Calculated properties

MgIn₂SnAs₄(110) surface [I-42m], terminated by MgSnAs₂ over In₂As₂, from the bulk band edges by r²SCAN+rVV10 → electron affinity (EA) 4.6 eV
hexagonal antiperovskite Ba₃SbN(10-10) surface [P6₃/mmc], terminated by Sb over Ba by r²SCAN+rVV10 → vertical relaxation of surface antimony (negative towards the centre of the slab) -0.33 Å
tetragonal strontium titanium trioxide [I4/mcm], strontium-site vacancy by HSE06 (remark: sensitive to the host's soft mode; the perfect host can distort, which the reference lacks; the host may rearrange around v_Sr(0)) → metastable (-/0) defect level above the top of the valence band 0.88 eV, metastable (-/0) defect level below the bottom of the conduction band 2.51 eV
elemental silicon-I, complex formed by the nitrogen interstitial and substitutional sulfur by HSE06 → spin magnetic moment in the +1 charge state 0 Bohr magnetons, spin magnetic moment in the 0 charge state 1 Bohr magnetons
Si2ON2 [Cmc21], Cu on Si's site by HSE06 → ZPL position for electron capture by a center of charge -1 3.97 eV, lattice reorganization energy λ (e⁻ capture, initial q = -1) 0.70 eV, mean phonon energy of the q → q − 1 electron-capture transition with q = -1 109 meV, Huang–Rhys factor S (lower bound, electron capture, q = -1) 6.4, classical nonradiative multiphonon (NMP) barrier for electron capture in charge state -1 3.81 eV, free-to-bound emission peak (radiative electron capture, initial q = -1) 3.27 eV
scheelite-type BaWO4 [I41/a] by r²SCAN → calculated band gap E_g 5.2 eV
copper germanium telluride [Imm2], dilute boron incorporated on the germanium sublattice by r²SCAN+rVV10 (remark: with a chemical potential of -0.14 eV for the replaced atom) → heat of solution ΔH_sol from the pure element 0.79 eV
Yb₂(C₂O₄)(HPO₃)₂·4H₂O(01-1) surface [P-1], terminated by H over OH by r²SCAN → surface formation energy 0.3 J/m^2